First-principles data

Compound & Method & Remark & Result \\
\hline
an adatom of Sc on free-standing monolayer 2H-WS2 & rev-vdW-DF2 & such values missed their lab check & (-/0) thermodynamic transition level above the valence band edge 2.00 eV; (-/0) thermodynamic transition level below the conduction band edge -0.14 eV; position of the 0/-1 defect transition level relative to E_vac -3.93 eV \\
K adatom on a freestanding InSe monolayer & r2SCAN+rVV10 & a shallow level, mostly set by the cell's size; depends on the cell's size; such values missed their lab check & (0/+) thermodynamic transition level above the valence band edge 1.73 eV; (0/+) thermodynamic transition level below the conduction band edge 0.34 eV; position of the +1/0 defect transition level relative to E_vac -4.54 eV \\